ordered Hf0.25Ti0.75Ru (space group R-3m, No. 166) by r²SCAN => magnetization M 0.0 Bohr magnetons per atom
HgNaGe (space group P21/c, No. 14) by r²SCAN => magnetization M 0.0 Bohr magnetons per atom
ordered Mg0.75Cd0.25S (space group P-43m, No. 215) by HSE06 => magnetization M 0.0 Bohr magnetons per atom
half-Heusler LiMgBi (space group F-43m) by r²SCAN => magnetization M 0.0 Bohr magnetons per atom